Computed values

1. amorphous HfO$_{2}$ surface bearing 6.7 OH groups per nm², reaction [CH3S]* + HfCl4 → Cl* + [CH3S]HfCl3 at a full inhibitor layer of methanethiol (bound by MeSH + OH* → CH3S* + H2O; 3.3 per nm²), less one molecule per cell,, 1.19 nm² cell, gas at 10 Pa: transition-state theory on r²SCAN+rVV10 (remark: not checked against measurements; from a constrained structure, not a true saddle; one patch of a glass that a learned potential made; the true top may be higher; with estimated vibrations) log₁₀ of the Arrhenius prefactor for the surface reaction starting from the adsorbed state, in s⁻¹, at 250 °C 13.1, log10(k/s⁻¹) from the adsorbed state at 250 °C 5.9, base-10 logarithm of the reactive sticking coefficient, 250 °C -0.1
2. bare TiN(100), reaction Ru(cymene)(chd) → Ru(chd)* + cymene* (Ru(cymene)(chd) = (1,3-cyclohexadiene)(p-cymene)ruthenium) at a full inhibitor layer of acetylacetone (enol) (bound by Hacac → C5H7O2* + ½ H2; 3.4 per nm²), 1.78 nm² cell, gas at 10 Pa: transition-state theory on r²SCAN+rVV10 (remark: not checked against measurements; a structure isn't fully relaxed; a surface atom is drawn up, over an unknown barrier; from a constrained structure, not a true saddle; its electronic state is in doubt; the top may be a constrained point on the way into the layer; with estimated vibrations) log₁₀ of the Arrhenius prefactor for the surface reaction starting from the adsorbed state, in s⁻¹, at 250 °C 12.6, log10(k/s⁻¹) from the adsorbed state at 250 °C -59.2
3. clean (110) facet of W, reaction MoO2(acac)2 → C10H13MoO6* + H* (by C-H scission; MoO2(acac)2 = bis(acetylacetonato)dioxomolybdenum) at a full inhibitor layer of bis(dimethylamino)dimethylsilane (bound by SiMe2(NMe2)2 → SiC4H12N* + C2H6N*; 1.3 per nm²), 1.48 nm² cell, gas at 10 Pa: transition-state theory on r²SCAN+rVV10 (remark: not checked against measurements; the inhibitors move aside, over an unknown barrier; with estimated vibrations) log₁₀ of the Arrhenius prefactor for the surface reaction starting from the adsorbed state, in s⁻¹, at 250 °C 13.1
4. clean (010) surface of orthorhombic NiSi (Pnma, b < a and b < c), reaction RuCp2 → Ru(C5H5)* + C5H5* (RuCp2 = bis(cyclopentadienyl)ruthenium), 1.13 nm² cell, gas at 10 Pa: transition-state theory on r²SCAN+rVV10 (remark: this method missed its lab check on sticking probabilities; a higher saddle may lie on the way; a structure isn't fully relaxed; crowded by its periodic images; the adsorbed molecule has a nearly broken bond; the path was followed in a higher electronic state; the slab has a lower form) log₁₀ of the Arrhenius prefactor for the surface reaction starting from the adsorbed state, in s⁻¹, at 250 °C 12.3, log10(k/s⁻¹) from the adsorbed state at 250 °C -1.4